r2SCAN meta-GGA predicts that chalcopyrite lithium indium disulfide has a magnetic moment per atom of 0.00 μ_B/atom. r2SCAN+rVV10 gives Cu2ZrOI4 [Immm, no. 71] a magnetic moment per atom of 0.00 μ_B/atom. r2SCAN meta-GGA predicts that LuGaGe [Cmcm, no. 63] has a magnetic moment per atom of 0.00 μ_B/atom. r2SCAN meta-GGA predicts that Sr2PdC3 [P3m1, no. 156] has a magnetic moment per atom of 0.00 μ_B/atom. r2SCAN meta-GGA gives LaNi4In [Cmmm] a magnetic moment per atom of 0.00 μ_B/atom. DFT (PBE) predicts that LiCo2Se4 [P-3m1, no. 164] has a magnetic moment per atom of 0.00 μ_B/atom. optB86b-vdW gives Li2IrF [P63/mmc] a magnetic moment per atom of 0.00 μ_B/atom. r2SCAN meta-GGA gives CuPtAsS2 [Cmc2_1, no. 36] a magnetic moment per atom of 0.00 μ_B/atom. r2SCAN meta-GGA gives BaHfWO6 [P312] a magnetic moment per atom of 0.00 μ_B/atom. r2SCAN meta-GGA gives NiPdCu2 [Fm-3m, no. 225] (remark: the magnetic order is undecided) a magnetic moment per atom of 0.00 μ_B/atom. r2SCAN meta-GGA gives NaAlS2 [I-4m2, no. 119] a magnetic moment per atom of 0.00 μ_B/atom. r2SCAN meta-GGA gives BePdS2 [P-4m2, no. 115] a magnetic moment per atom of 0.00 μ_B/atom. r2SCAN meta-GGA predicts that AgAu3Bi2 [R-3m, no. 166] has a magnetic moment per atom of 0.00 μ_B/atom. r2SCAN meta-GGA gives Sc2Ge2O7 (scandium digermanate) [P4_12_12, no. 92] a magnetic moment per atom of 0.00 μ_B/atom. r2SCAN meta-GGA predicts that SrY2Si3O10 [P4/mmm, no. 123] has a magnetic moment per atom of 0.00 μ_B/atom. r2SCAN meta-GGA predicts that Sc3Al2C2PO2 [R-3m, no. 166] has a magnetic moment per atom of 0.00 μ_B/atom. r2SCAN meta-GGA gives VSiN3 [Cc, no. 9] a magnetic moment per atom of 0.00 μ_B/atom. r2SCAN meta-GGA predicts that La2ReO5 [I4/m, no. 87] has a magnetic moment per atom of 0.00 μ_B/atom. r2SCAN+rVV10 gives Li3AgBr4 [Pm-3m, no. 221] a magnetic moment per atom of 0.00 μ_B/atom. vdW-DF3-opt2 gives Bi2As [P-3m1, no. 164] a magnetic moment per atom of 0.00 μ_B/atom. r2SCAN+rVV10 predicts that BaAgF5 [I-4m2, no. 119] has a magnetic moment per atom of 0.00 μ_B/atom. r2SCAN+rVV10 predicts that α-plumbous fluoride [Pnma, no. 62] has a magnetic moment per atom of 0.00 μ_B/atom. r2SCAN meta-GGA predicts that Tl2Ag2SiSe4 [Ibam] has a magnetic moment per atom of 0.00 μ_B/atom. r2SCAN+rVV10 predicts that BaAuBi [P-6m2] has a magnetic moment per atom of 0.00 μ_B/atom. HSE06+D3 predicts that K2O (dipotassium monoxide) [P-62m, no. 189] has a magnetic moment per atom of 0.00 μ_B/atom. r2SCAN meta-GGA gives MoIr [P4/mmm] a magnetic moment per atom of 0.00 μ_B/atom. r2SCAN+rVV10 predicts that AlBrCl [C2/m, no. 12] has a magnetic moment per atom of 0.00 μ_B/atom. DFT (PBEsol) gives ScAlCO [R-3m, no. 166] a magnetic moment per atom of 0.00 μ_B/atom. r2SCAN meta-GGA gives MgNi2As [Fm-3m, no. 225] a magnetic moment per atom of 0.00 μ_B/atom. r2SCAN+rVV10 predicts that S3O8 [P1, no. 1] has a magnetic moment per atom of 0.00 μ_B/atom. r2SCAN meta-GGA predicts that NaInO2 (sodium indate) [P6_3/mmc, no. 194] has a magnetic moment per atom of 0.00 μ_B/atom. r2SCAN+rVV10 predicts that Cs2CaF4 [I4/mmm, no. 139] has a magnetic moment per atom of 0.00 μ_B/atom.